First-principles data

Calculations on the O–Pt complex (Oᵢ–Pt_Si) in silicon (charge -1, spin 1/2, about Cs symmetry, nucleus: Pt with 4 Si at 2.29 to 2.34 Å, part of the defect and with the most spin) with PBEsol on HSE06 geometries (remark: not a gapped ground state in this method; sensitive to the k-mesh) yield a net spin on the atom (in its Voronoi cell) of 0.104 electrons. With r²SCAN on HSE06 geometries, we obtain for the O–As complex (Oᵢ–As_Si) in 4H-silicon carbide (4H polytype, charge 0, spin 1/2, on the quasi-cubic site of Si, about C1 symmetry, nucleus: Si with 4 C at 1.88 to 1.89 Å, 2.73 Å from the atom with the most spin) (remark: this charge is never the stable one; probably depends on the cell's size) a net spin on the atom (in its Voronoi cell) of 0.055 electrons. Calculations on the N–C complex (N_O–C_O) in baddeleyite-type hafnia (charge +2, spin 1/2, on the O site with 3 Hf at a mean 2.08 Å and the O site with 3 Hf at a mean 2.08 Å, about C1 symmetry, nucleus: Hf with 6 O at 2.03 to 2.25 Å and 1 C at 2.38 Å, 2.38 Å from the atom with the most spin) with r²SCAN on HSE06 geometries yield a net spin on the atom (in its Voronoi cell) of 0.047 electrons. Calculations on a vacancy of Si next to interstitial H in alpha-quartz SiO2 (P3221) (charge -2, spin 1/2, about C1 symmetry, nucleus: Si with 5 O at 1.63 to 1.87 Å, 1.64 Å from the atom with the most spin) with r²SCAN on HSE06 geometries yield a net spin on the atom (in its Voronoi cell) of -0.014 electrons.